Simulation summary

Calculations on an O atom (bonded to 2 Ga and 2 Zn; 2.89 Å from the defect) at interstitial H (charge +1; as a hydroxyl; nearest metals Zn at 2.4 Å, Ga at 2.5 Å, In at 2.7 Å, Zn at 2.8 Å and Zn at 2.9 Å) in a-In–Ga–Zn–O with cation ratio In:Ga:Zn = 1:2:1 with r2SCAN meta-GGA (remark: not checked against measurements; a learned potential made the glass; without the cell's charged background, about 0.2 eV higher per unit of positive charge; with the core hole its sign may differ) yield an O 1s XPS binding energy shift (initial-state approximation) referenced to the mean of all O sites in the defect-free film of 0.89 eV and an initial-state oxygen 1s core-electron binding energy minus that of the same atom without the defect of 0.05 eV. With ωB97M-V//ωB97X-D3(BJ), we obtain for the gas-phase dissociative ionization e⁻ + Y(NH2)(NMe2)2 → Y(NH2)(NMe2)⁺ + NMe2 + 2 e⁻ (remark: not checked against measurements) a thermodynamic threshold (T = 0 K) of 8.85 eV.